Simulation summary

With r2SCAN meta-GGA, we obtain for PdIn$_{2}$ (I4/mcm) a cell volume per atom of 20.5 Å^3/atom.
With DFT (PBEsol), we obtain for CrIr$_{3}$ (R-3m) a mean density of states in a window of roughly ±0.4 eV centred on E$_{F}$ of 0.749 states/eV per atom, a spin polarisation of the electronic states near the Fermi level of 35.37 % and a highest Γ-point phonon frequency of the simulation cell of 245.2 cm⁻¹.
Calculations on SnTiS$_{2}$Se$_{2}$ (P3m1) with r²SCAN+rVV10 (remark: without LO-TO splitting) yield a highest phonon wavenumber at q = 0 (without LO–TO splitting) of 351 cm⁻¹.
With MS0, we obtain for CsKIn$_{2}$Cl$_{6}$ (R3) a hole effective mass m$_{h}$* harmonically averaged over directions of 1.119 m₀.
With PET-MAD-S 1.6 (machine-learned potential), we obtain for Mg$_{3}$CdS$_{4}$ (P-43m) an energy of mixing ΔE$_{mix}$ (reference states: MgS and CdS, both in space group F-43m) of -1.637 meV per atom.
Calculations on ZrNbAs (I4/mmm) (-1.6% biaxial strain in the (001) plane) with r2SCAN meta-GGA yield a mean density of states in a window of roughly ±0.2 eV centred on E$_{F}$ of 0.506 states/eV per atom and a mean in-plane stress (negative in compression) of -4.649 GPa.
With HSE06 hybrid DFT, we obtain for PtPd2Al (P4/mmm) a C13 of 174.0 GPa, a C33 of 260.7 GPa, a C44 of 98.54 GPa, a ν$_{VRH}$ of 0.349, an aggregate compressional wave velocity V$_{P}$ of 4.817 km/s and a transverse acoustic velocity v$_{T}$ in polycrystalline form of 2.321 km/s.
Calculations on Ga$_{2}$B$_{2}$N$_{2}$SbAs (Cm) with r2SCAN meta-GGA (remark: without LO-TO splitting) yield a highest phonon wavenumber at q = 0 (without LO–TO splitting) of 830 cm⁻¹.
With DFT-LDA, we obtain for SnGeSi$_{4}$ (P3m1) a mean density of states in a window of roughly ±0.4 eV centred on E$_{F}$ of 0.081 states/eV per atom.
With DFT-LDA, we obtain for TaNbV2Al2 (Imm2) a mean density of states in a window of roughly ±0.4 eV centred on E$_{F}$ of 0.881 states/eV per atom.
Calculations on tetragonal SiS2 (I-42d) (+1.6% biaxial strain in the (001) plane) with DFT-LDA yield a total energy per atom referenced to zero strain of 0.617 meV per atom and a mean in-plane stress (negative in compression) of 0.295 GPa.
With r2SCAN meta-GGA, we obtain for Cs$_{2}$OsO$_{2}$Br$_{4}$ (C2/m) (remark: doubtful: two programs disagree under PBEsol) a conduction-band effective mass of 1.15 m₀.